DFT results

| formula | space group | method | real part of the dielectric constant at a wavelength of 633 nm | imaginary relative permittivity (2nk) at 633 nm |
|---|---|---|---|---|
| Pd3Au4Zn2 | Immm | DFT-r2SCAN | -9.2 | 14 |